{"formula": "GaP", "case": "hydrogen–vacancy defect pair (H_i–V_Ga), charge -1, spin 1/2, about Cs symmetry, nucleus: P with 4 Ga at 2.36 to 2.38 Å, 3.82 Å from the atom with the most spin, mean of 2 alike", "xc": "HSE06", "remark": "the isotropic part lacks core polarization", "A_iso(³¹P) [MHz]": 41.8, "axial hyperfine parameter b of phosphorus-31 (with A∥ = a + 2b) [MHz]": 17.7}